First-principles data

Compound & Symmetry & System & Functional & Remark & Result & measured \\
\hline
α-cristobalite SiO2(101) with 4.9 single silanols per nm² & - & Si atom (in a molecule with no bond to the surface; bonded to 4 O) of intact adsorbed Si(OEt)4, coverage 0.61 per nm² & r2SCAN ΔSCF on r2SCAN+rVV10 geometries & its lab check passed, but had no case like this & Si 2p3/2 XPS peak position on a binding-energy scale zeroed at the adsorbate-free surface's vacuum level and calibrated with one measured line 108.39 eV; silicon 2p3/2 core-electron binding energy shift (ΔCEBE) from the same level in the substrate -0.26 eV; Si 2p3/2 CLS in the initial-state approximation, relative to the substrate peak -0.19 eV; final-state relaxation term in BE(Si 2p3/2) − BE(substrate Si 2p3/2) -0.07 eV & - \\
hydroxylated monoclinic HfO2(-111), with 2.3 terminal OH and 2.3 bridging OH per nm² & - & reaction Hf(NMe2)4 → HfC6H18N3* + C2H6N(H)* (in which the surface's O-H bond parts, with what it took from the surface in brackets; Hf(NMe2)4 = tetrakis(dimethylamido)hafnium), 1.31 nm² cell & r2SCAN+rVV10 & this method missed its lab check on barriers & barrier height measured from the adsorbed state 1.15 eV; transition-state energy referenced to the reactants at infinite separation -1.97 eV & - \\
ZrAl3 & I4/mmm & (101) surface, outer planes as cut: Zr/Al/Zr/Al at depths of 0.0/0.5/0.9/1.4 Å, axes: 4.0 × 4.0 × 17.3 Å & optB88-vdW//rev-vdW-DF2 & not checked against measurements & vacuum work function 3.59 eV & ZrAl3 (phase not stated): work function = 3.31 eV (1400 K, approximate) \\
a-Ga$_2$O$_3$ & - & Ga atom (bonded to 5 O; 3.73 Å from the defect) at interstitial H (charge +1; as a hydroxyl; nearest metals Ga at 2.3 Å, Ga at 2.6 Å, Ga at 2.7 Å, Ga at 2.8 Å and Ga at 2.9 Å) & HSE06 on r2SCAN geometries & such values missed their lab check; a learned potential made the glass; includes a lasting rearrangement of the glass & C_Q(⁷¹Ga) 18.5 MHz & - \\
gas-phase electron-impact dissociative ionization ZrCl(OH)$_2$ + e⁻ → OH⁺ + ZrCl(OH) + 2e⁻ & - & - & B2GP-PLYP-D3(BJ)//ωB97X-D3(BJ) & not checked against measurements; a ground state's spin is unsure & thermodynamic threshold energy at 0 K 18.66 eV & - \\
amorphous Si₂N₂O surface (NH₂: 1.7 nm⁻², OH: 3.4 nm⁻², NH: 3.4 nm⁻²) with adsorbed AlCl₃ & - & undissociated, 0.85 molecules/nm² & r2SCAN+rVV10 & one small patch, and a learned potential made the glass; the surface is metastable, as it has a lower form; a bond of the surface opens & Bader charge on the adsorbate (net, positive for electron loss) -0.01 e; vacuum energy level shift on adsorption 1.66 eV & - \\
gaseous Mo(CO)(NH3) & - & name: ammine(carbonyl)molybdenum & ωB97M-V//ωB97X-D3(BJ) & spin-contaminated & Mo 5s weight in the excess-electron MO of the relaxed anion 51 %; Mo 4d weight in the excess-electron MO of the relaxed anion 9 %; H 1s weight in the excess-electron MO of the relaxed anion 7 %; N 2s weight in the excess-electron MO of the relaxed anion 4 %; fraction of the relaxed anion's excess-electron orbital outside the occupied free-atom shells 28 %; root-mean-square orbital radius r$_{rms}$ of the excess electron (relaxed anion) 3.5 Å & - \\
vacant O site near the interface of the Hf$_{0.5}$Zr$_{0.5}$O$_2$/SiO$_2$ stack on the (001) face of Si & - & 2.8 Å into the amorphous Hf0.5Zr0.5O2 from interface 3, the second interface of SiO2 with Hf0.5Zr0.5O2, at a site bonded to 1 Hf + 3 Zr & DFT-HSE06 & one site in one model; the defect moves or rebonds away from this site; a lower structure may be missing; this method missed its lab check; includes rebonding & configuration coordinate displacement ΔQ for the +2/0 transition 14.5 amu^½ Å & - \\
clean Mo(110) surface & - & Mo(CO)6 adsorbed on a full inhibitor layer of pivalic acid (bound by tBuCOOH → C5H9O* + O* + ½ H2; 2.6 per nm²), less one molecule per cell,, in-plane cell area 1.54 nm² & r2SCAN+rVV10 & not checked against measurements & non-dissociative adsorption energy (negative if bound) -0.84 eV & - \\
amorphous indium gallium oxide with an atomic In:Ga ratio of 1:5 & - & O atom (neighbours Ga at 1.81 Å (which has 5 O), Ga at 1.89 Å (3 O), Ga at 2.09 Å (5 O); 3.28 Å from the defect) at an O vacancy holding one H (charge 0; as H on metal; the missing O was bonded to 3 Ga; nearest metals Ga at 1.9 Å, Ga at 1.9 Å, Ga at 2.0 Å, Ga at 3.1 Å and Ga at 3.6 Å) & LAK on r2SCAN geometries & not checked against measurements; a learned potential made the glass; this form is never the stable one in HSE06 & Fermi contact coupling A$_{iso}$ of ¹⁷O -31.3 MHz; ¹⁷O hyperfine principal value (smallest in magnitude) -21.7 MHz; intermediate-magnitude principal component of the oxygen-17 hyperfine interaction -21.9 MHz; principal ¹⁷O HFCC (largest in magnitude) -50.4 MHz & - \\
isolated neutral Sb–Re diatomic system & - & lowest electronic state found, head-on collision, vs. center-of-mass energy & scalar-relativistic Hartree-Fock & not checked against measurements; lacks spin-orbit coupling, which matters here & distance of closest approach at 1 eV 2.327 Å; distance of closest approach at 3 eV 2.119 Å; distance of closest approach at 10 eV 1.854 Å; distance of closest approach at 30 eV 1.585 Å; distance of closest approach at 100 eV 1.273 Å; distance of closest approach at 300 eV 1.004 Å & - \\
L10 VRh & - & geometry optimized at the r²SCAN level & r2SCAN+SOC + Boltzmann transport with a constant mean free path & not checked against measurements; the lattice has imaginary phonons at 295 K in one or more functionals & transverse orbital magnetoresistance Δρ/ρ at Bλ = 100 T nm (averaged over three axes) 0.35 %; transverse orbital magnetoresistance Δρ/ρ at Bλ = 1000 T nm (averaged over three axes) 11 %; orbital contribution to the longitudinal magnetoresistance at Bλ = 100 T nm, averaged over x, y and z 0.14 %; orbital contribution to the longitudinal magnetoresistance at Bλ = 1000 T nm, averaged over x, y and z 4.6 % & - \\
bare MgO(100) & - & Si atom (in H9NSi3; bonded to 4 H and N, and to O of the surface) of reacted trisilylamine (rearranged), coverage 0.71 per nm² & HSE06 ΔSCF on r2SCAN+rVV10 geometries & not checked against measurements; other products may be lower & ΔBE(Si 2p3/2) vs. Si bonded to 3 H and N in SiH$_3$(NSi$_2$H$_6$)(g) -2.63 eV & - \\
amorphous In-Ga-Zn oxide (In:Ga:Zn = 2:2:1) & - & Ga atom (bonded to 4 O at 1.79 to 1.87 Å), defect-free, quenched sample 1 & DFT-r2SCAN & such values missed their lab check; a learned potential made the glass & C_Q(⁷¹Ga) 14.8 MHz; quadrupole asymmetry parameter η 0.82 & - \\
5-layer stack of MoS2 in AbA CaC AbA BaB AbA stacking & - & stacking written from the bottom layer up, anion sites capitalized & DFT (LDA) & not checked against measurements & valence band maximum with respect to the top-surface vacuum level -5.453 eV; E$_{CBM}$ w.r.t. the vacuum above the top surface -4.640 eV & - \\
(001)-oriented polar orthorhombic Hf$_{0.5}$Zr$_{0.5}$O$_2$ (space group Pca2_1) between short-circuited titanium-terminated TiN(111) electrodes & - & 8 cation planes thick, ordered alloy, rock-salt TiN strained to fit the film, abrupt single-domain model, polarization counted from cubic fluorite, polarized from bottom to top, with one O vacancy in the outermost layer at the bottom interface, one per 79 Å², neutral cell, planes counted from the interface that the polarization points away from & r2SCAN+rVV10 & not checked against measurements; the film became distorted at an interface & DOS(E$_F$) of cation plane 7 0.061 per eV per cation; DOS(E$_F$) of cation plane 8 0.32 per eV per cation & - \\